Formula; Symmetry; Functional; Band gap pressure coefficient [meV/GPa]; Calculated volume deformation potential of the band gap a_V [eV]; Calculated direct-gap volume deformation potential a_V [eV]; Normalized volume derivative of the magnetic moment, (V/M)(dM/dV); Bulk modulus B [GPa]
Fe15O16; C2/m, no. 12; r²SCAN+U; -7.8; 1.25; 1.43; 0.12; 159